niobium zinc silicide Nb$_4$ZnSi (P4/mcc) by DFT-PBEsol → logarithmic mean energy of the phonons that couple 16.9 meV, London penetration depth without defects 71 nm, coherence length without defects 114 nm, spread of the superconducting gap over the Fermi surface 52 %, product of λ and the phonons' mean square energy 217 meV²
intermetallic Zr$_6$ZnBi$_2$ (P$\bar{6}$2m) by DFT-PBEsol → logarithmic mean energy of the phonons that couple 14.4 meV, product of λ and the phonons' mean square energy 60 meV²
V6GaC4 (Cmcm) by DFT-PBEsol → logarithmic mean energy of the phonons that couple 32.4 meV, product of λ and the phonons' mean square energy 585 meV²
intermetallic Ni$_3$Sn$_7$ (Im$\bar{3}$m) by DFT-PBEsol → logarithmic mean energy of the phonons that couple 9.3 meV, London penetration depth without defects 61 nm, coherence length without defects 201 nm, spread of the superconducting gap over the Fermi surface 23 %, product of λ and the phonons' mean square energy 86 meV²
sodium barium germanide Na$_3$BaGe$_3$ (P6$_3$/m) by DFT-PBEsol → logarithmic mean energy of the phonons that couple 11.7 meV, product of λ and the phonons' mean square energy 58 meV²
zirconium niobium carbide ZrNb$_2$C$_3$ (P$\bar{3}$m1) by DFT-PBEsol → logarithmic mean energy of the phonons that couple 32.9 meV, London penetration depth without defects 45 nm, coherence length without defects 102 nm, spread of the superconducting gap over the Fermi surface 17 %, product of λ and the phonons' mean square energy 1229 meV²
Sr$_{10}$Sb$_4$O$_3$ (I4/mmm) by DFT-PBEsol → logarithmic mean energy of the phonons that couple 12.1 meV, London penetration depth without defects 109 nm, coherence length without defects 2700 nm, product of λ and the phonons' mean square energy 119 meV²
lithium ruthenium silicide LiRu$_2$Si (Fm$\bar{3}$m) by DFT-PBEsol → logarithmic mean energy of the phonons that couple 15.5 meV, London penetration depth without defects 30 nm, coherence length without defects 112 nm, spread of the superconducting gap over the Fermi surface 49 %, product of λ and the phonons' mean square energy 274 meV²
praseodymium nickel germanide Pr$_{12}$Ni$_6$Ge (Im$\bar{3}$) by DFT-PBEsol → logarithmic mean energy of the phonons that couple 7.6 meV, London penetration depth without defects 128 nm, coherence length without defects 35 nm, spread of the superconducting gap over the Fermi surface 24 %, product of λ and the phonons' mean square energy 81 meV²
NaAu4In2 (I4/mcm) by DFT-PBEsol → logarithmic mean energy of the phonons that couple 6.7 meV, London penetration depth without defects 43 nm, coherence length without defects 5019 nm, product of λ and the phonons' mean square energy 38 meV²
magnesium titanium nitride MgTi$_3$N$_4$ (Cmmm) by DFT-PBEsol → logarithmic mean energy of the phonons that couple 36.4 meV, London penetration depth without defects 47 nm, coherence length without defects 153 nm, spread of the superconducting gap over the Fermi surface 72 %, product of λ and the phonons' mean square energy 1071 meV²
intermetallic In$_2$Ga (I4/mcm) by DFT-PBEsol → logarithmic mean energy of the phonons that couple 5.8 meV, London penetration depth without defects 32 nm, coherence length without defects 192 nm, spread of the superconducting gap over the Fermi surface 22 %, product of λ and the phonons' mean square energy 75 meV²
C54 titanium digermanide by DFT-PBEsol → logarithmic mean energy of the phonons that couple 20.9 meV, product of λ and the phonons' mean square energy 154 meV²
Pt (Fm-3m) by DFT-PBEsol → logarithmic mean energy of the phonons that couple 10.8 meV, London penetration depth without defects 27 nm, coherence length without defects 605 nm, product of λ and the phonons' mean square energy 79 meV²
niobium digermanide (P6$_2$22) by DFT-PBEsol → logarithmic mean energy of the phonons that couple 20.4 meV, London penetration depth without defects 74 nm, coherence length without defects 82 nm, spread of the superconducting gap over the Fermi surface 23 %, product of λ and the phonons' mean square energy 293 meV²
vanadium nitride V$_3$N$_2$ (R$\bar{3}$c) by DFT-PBEsol → logarithmic mean energy of the phonons that couple 33.2 meV, London penetration depth without defects 71 nm, coherence length without defects 40 nm, spread of the superconducting gap over the Fermi surface 33 %, product of λ and the phonons' mean square energy 1023 meV²